{"compound": "C₁₉H₁₆BrNO", "space_group": "P2₁", "method": "r²SCAN+rVV10", "nearest neighbours (H–N) [Å]": 1.02, "nearest neighbours (C–H) [Å]": 1.08, "nearest neighbours (C–O) [Å]": 1.23, "nearest neighbours (C–N) [Å]": 1.37, "nearest neighbours (C–C) [Å]": 1.38, "nearest neighbours (C–Br) [Å]": 1.90}
{"compound": "strontium gold phosphide SrAu₂P₄", "space_group": "Fddd", "method": "r²SCAN shifted to the HSE06 gap", "theoretical onset above band gap [eV]": 0.88, "onset of direct absorption at 10 per μm [eV]": 2.03, "direct absorption at 589 nm [per μm]": 13, "efficiency of an ideal solar cell 0.5 μm thick by direct absorption [%]": 5.0}